Calculated properties

tetragonal RuTiY2Si2 (space group No. 115) / r2SCAN / elastic constant (C11) 143 GPa / elastic constant (C12) 100 GPa / elastic constant (C13) 71.2 GPa / elastic constant (C33) 170 GPa / elastic constant (C44) 67.8 GPa / elastic constant (C66) 80.7 GPa
hexagonal Al9RhSr (space group No. 194) / r2SCAN / plasma frequency 3.98 eV / rms Fermi velocity 5.48 ×10⁵ m/s / resistivity times mean free path 19.2 ×10⁻¹⁶ Ω m² / lowest plasma frequency 3.97 eV / highest plasma frequency 4.00 eV / resistivity times mean free path along best axis 19.0 ×10⁻¹⁶ Ω m²